## interphase-boundary diffusion of Zr along coincidence-matched Cu(111)/Al-terminated α-Al₂O₃(0001), matched at 13:4 surface cells, rotated by 13.9°, Al2O3 strained by -4.2% and -4.2%
DFT-PBEsol results
remark: the same calculation in r2SCAN missed its lab check; an idealized interface; metastable, as the host can rebuild around the defect; the cell's two interfaces act on each other across the thin layer
energy of the Zr interstitial/interstitialcy relative to the lowest-energy Zr configuration there: 1.36 eV